DFT results

Zn2SiGeN4 (Pc) / PBEsol / mh* (harmonic average over directions) 1.060 m_e
Sn3GeSi2N8 (Pm), uniaxially strained by +2% along [001] / PBEsol+D3 (remark: doubtful) / mh* (harmonic average over directions) 2.009 m_e
TiSiN2O (Cc) / r²SCAN (remark: doubtful) / mh* (harmonic average over directions) 2.409 m_e
thenardite (Na2SO4) (Fddd), +3% biaxial strain in the (001) plane / RPBE (remark: doubtful) / mh* (harmonic average over directions) 6.022 m_e